compound; space group; method; volume [A^3/atom]
Tl2HgSiSe4; I-42m; r2SCAN+rVV10; 26.9
trigonal LiSc3Ru2; No. 164; r2SCAN; 16.9